Calculated properties

WC gives cubic S2Sn (Fd-3m, #227) (remark: doubtful: it includes the strain energy of another functional's geometry) a formation energy of -0.43 eV/atom. Experiment gives S2Sn (P-3m1) a formation enthalpy of -167.4 kJ/mol (298 K).
GGA-PBE gives the (010) surface plane of orthorhombic MoTaW (Cmmm, #65) (13.5 Å film) a surface energy γ of 2.96 J m⁻².
r²SCAN gives the (100) surface of PdSn (Pnma) (12.3 Å film) a surface energy γ of 1.31 J m⁻².
GGA-PBEsol predicts that In2Ga2As3P (Cm) has a mean atomic volume of 24.8 A^3/atom.
MACE-MPA-0 (machine-learned potential) gives the (100) surface of GeTe (Pnma) (6.0 Å film) a surface energy γ of 0.10 J m⁻².
PET-OMat-S+D3(BJ) (machine-learned potential) predicts that a sheet of monoclinic AsPS3 (P21/c, #14) (2 layers) has a cleavage energy of 0.35 J m⁻².
LAK predicts that Co2CuAuIn3Al3 (Pm) (remark: doubtful: it includes the strain energy of another functional's geometry) has a ΔH_mix relative to Co2Au2In3Al3 (Pm) and Co2Cu2In3Al3 (Pm) of 21.78 meV per atom.
PET-OMat-S (machine-learned potential) gives trigonal CGeSi2 (P3m1, #156) a mean atomic volume of 15.8 A^3/atom.
GGA-PBEsol predicts that monoclinic MoO10WZr2 (Cm, #8) has a formation energy of -2.58 eV/atom.
MACE-MPA-0+D3(BJ) (machine-learned potential) predicts that monoclinic Al2Ga3P5 (Cm, #8) has a mean atomic volume of 20.2 A^3/atom.
GGA-PBE gives the (100) surface of Pd2GeSi (Pmn21) (3.4 Å film) a surface energy γ of 1.01 J m⁻².
PET-OMat-S (machine-learned potential) predicts that trigonal Cd2Hg2SeTe3 (P3m1, #156) has a bulk modulus B0 of 35 GPa.